DFT results

PBE+U run on AsLi2Mn3O8 [No. 12] finished: formation energy from the elements = -2.1 eV atom⁻¹
rSCAN run on SiGe3 [P3m1] finished: formation energy from the elements = 0.0 eV atom⁻¹
DFT (PBEsol) run on N2VW [No. 44] finished: formation energy from the elements = -0.9 eV atom⁻¹
DFT (PBE) run on FeMo4Tb9 [No. 194] finished: formation energy from the elements = 0.2 eV atom⁻¹
SevenNet-0 (machine-learned potential) run on Ni4GeSi [P-6m2] finished: formation energy from the elements = -0.4 eV atom⁻¹
DFT (PBEsol) run on HgSn3 [No. 194] finished: formation energy from the elements = 0.0 eV atom⁻¹
PET-OMat-S (machine-learned potential) run on GdLuTe2 [No. 166] finished: formation energy from the elements = -1.3 eV atom⁻¹
TPSS run on MgO6Sn2Te [No. 225] finished: formation energy from the elements = -1.4 eV atom⁻¹
DFT (r2SCAN) run on HfO4Zr [No. 123] finished: formation energy from the elements = -3.7 eV atom⁻¹
PBE+D3(BJ) run on CsI6Pb2Rb [No. 123] (remark: doubtful: it includes the strain energy of another functional's geometry) finished: formation energy from the elements = -1.2 eV atom⁻¹
DFT (PBEsol) run on C3Ge3PbSi5 [No. 6] finished: formation energy from the elements = 0.2 eV atom⁻¹
PET-OMat-S (machine-learned potential) run on Fe2Mn [No. 12] finished: formation energy from the elements = 0.0 eV atom⁻¹
r²SCAN+rVV10 run on HfMoSi4 [No. 22] (remark: doubtful: it includes the strain energy of another functional's geometry) finished: formation energy from the elements = -0.4 eV atom⁻¹
DFT (PBE) run on Na2Te [P63/mmc] finished: formation energy from the elements = -0.9 eV atom⁻¹; vs lab value: Na2Te (Fm-3m): formation enthalpy -343.2 kJ/mol
DFT (PBE) run on CdIn2O6Si [No. 187] finished: formation energy from the elements = -1.5 eV atom⁻¹
DFT (PBE) run on Sr2TiSnO6 [P4/mmm] (remark: doubtful: it includes the strain energy of another functional's geometry) finished: formation energy from the elements = -2.6 eV atom⁻¹
MACE-MPA-0+D3(BJ) (machine-learned potential) run on SiP2O7 (silicon pyrophosphate) [No. 176], P63/m before relaxation finished: formation energy from the elements = -2.5 eV atom⁻¹
SCAN run on AgAlSSe [No. 9] (remark: doubtful: it includes the strain energy of another functional's geometry) finished: formation energy from the elements = -0.8 eV atom⁻¹
DFT (PBE) run on In2NP [No. 115] finished: formation energy from the elements = 0.1 eV atom⁻¹
DFT (PBE) run on BiPSiZn [No. 160] finished: formation energy from the elements = 0.2 eV atom⁻¹
SevenNet-0 (machine-learned potential) run on Fe2Lu [No. 227] finished: formation energy from the elements = -0.2 eV atom⁻¹
DFT (r2SCAN) run on Cd5PbSe6 [No. 156] (remark: doubtful: it includes the strain energy of another functional's geometry) finished: formation energy from the elements = -0.7 eV atom⁻¹
DFT (LDA) run on β-tin monosulfide finished: formation energy from the elements = -0.5 eV atom⁻¹; vs lab value: SnS (Pnma): formation enthalpy -100 kJ/mol, or -0.5182 eV/atom (298 K)
DFT (PBE) run on Al3PSb2 [No. 119] finished: formation energy from the elements = -0.3 eV atom⁻¹